DFT results

AgSn₂TeS₃ (space group R3̄m), (011̄5) surface, outermost layer a half-occupied layer of Sn, subsurface 2 S, from the bulk band edges | hybrid DFT (HSE06) | electron affinity (EA) 5.2 eV
BaZn₂F₆ (space group P3̄1m), (101̄0) surface, outermost layer 2 F, subsurface Zn, from the bulk band edges | hybrid DFT (HSE06) | electron affinity (EA) 2.2 eV